First-principles data

Calculations on LiAu3 [Pm-3m] with SCAN yield a D(E) averaged from about 0.2 eV below to about 0.2 eV above EF of 0.310 states/eV per atom and a mean Fermi velocity ⟨vF⟩ of 7.492 10⁵ m/s. With vdW-DF-C09, we obtain for B6P [R-3m] an electron effective mass of 0.38 m_e.